At the r2SCAN+rVV10 level, AuBi2 (Pa-3) shows a states at the Fermi level of 0.47 per eV per atom.
According to r2SCAN meta-GGA, Sc4Mg3Bi (C2/m) has a states at the Fermi level of 0.78 per eV per atom.
At the r2SCAN meta-GGA level, Rh4Sb3As (Pm) shows a states at the Fermi level of 0.40 per eV per atom.
At the r2SCAN meta-GGA level, Rh2CuBi (Fm-3m) shows a states at the Fermi level of 0.76 per eV per atom.
According to r2SCAN meta-GGA, VFe4Sn (F-43m) has a states at the Fermi level of 0.53 per eV per atom.
According to r2SCAN meta-GGA, VCo6Si (P4/mmm) has a states at the Fermi level of 0.96 per eV per atom.
At the r2SCAN meta-GGA level, Ca3PtAl3Sn2 (P-62m) shows a states at the Fermi level of 0.30 per eV per atom.
At the r2SCAN+rVV10 level, CrHf3S8 (R-3m) shows a states at the Fermi level of 0.50 per eV per atom.